Computed values

Task: estimate the HSE06 on r2SCAN geometries result for an In atom (neighbours O at 2.04, 2.06, 2.18, 2.29 and 2.56 Å; nearest metal Zn at 3.03 Å; 2.84 Å from the defect) at an O vacancy holding one H (charge 0; as H on metal; the missing O was bonded to 3 In and 1 Ga; nearest metals Ga at 1.9 Å, In at 2.3 Å, In at 2.5 Å, In at 2.8 Å and In at 2.9 Å) in low-density a-InGaZnO4 (ρ = 5.53 g/cm³) (remark: a learned potential made the glass; this form is never the stable one in HSE06).
Answer: s-projected atomic spin population (PAW sphere) 0.003 electrons, p-projected spin density integrated over the atomic PAW sphere 0.005 electrons and d-projected spin population within the atomic PAW sphere 0.005 electrons